r2SCAN predicts that Cu₃Po₄Ta (Fmm2, #42) has a net spin moment of 0.00 μB/atom.
r2SCAN predicts that KNa5AlAs3 (C2/m) has a net spin moment of 0.00 μB/atom.
r2SCAN gives Ti2O3F2 (I41/amd) a net spin moment of 0.00 μB/atom.
r²SCANh predicts that scheelite-type O₄PbW (I4₁/a, #88) has a net spin moment of 0.00 μB/atom.
HSE06 predicts that SrSn2O5 (Cmcm) has a net spin moment of 0.00 μB/atom.
r²SCAN+U predicts that AgCu3O2 (Cmce) has a net spin moment of 0.00 μB/atom.
r²SCAN+rVV10 gives Bi₂PdRb₂ (Cmcm, #63) a net spin moment of 0.00 μB/atom.
r²SCAN+rVV10 predicts that InAlP2 (Pmn21) has a net spin moment of 0.00 μB/atom.
r²SCAN+rVV10 gives ClErS (Pmmn, #59) (remark: 4f moments left out) a net spin moment of 0.00 μB/atom.
r2SCAN predicts that Au₁₂Re₃Ta₈W (Pm, #6) has a net spin moment of 0.00 μB/atom.
r2SCAN gives BBeNiY (Cmcm, #63) a net spin moment of 0.00 μB/atom.
r²SCAN+rVV10 gives cubic Mg₂Sn a net spin moment of 0.00 μB/atom.